Q: What does r²SCAN give for Al5P2AsBi2 [C2]?
A: The mean radius of the first coordination shell around the aluminum site is 2.522 Å.

Task: estimate the r²SCAN result for Al2BNP2 [Cm].
Answer: mean radius of the first coordination shell around the aluminum site 1.956 Å

Q: What does r²SCAN give for Al5N2PAs2 [Cm]?
A: The mean radius of the first coordination shell around the aluminum site is 2.118 Å.

Task: estimate the r²SCAN result for θ-Al2O3 [C2/m].
Answer: mean radius of the first coordination shell around the aluminum site 1.861 Å